1. 2H-MoS2 (P63/mmc), N on S's site, 2H polytype, at the measured lattice, charge -1, atom: Mo with 1 N at 2.02 Å and 5 S at 2.41 to 2.42 Å, 2.0 Å from the defect: r²SCAN ΔSCF (remark: such values missed their lab check, which had only other elements) core-level Mo 3d binding-energy shift (relative to the perfect crystal) -0.38 eV, initial-state part of the Mo 3d shift (relative to the perfect crystal) -0.41 eV, final-state (screening) part of the Mo 3d shift (relative to the perfect crystal) 0.03 eV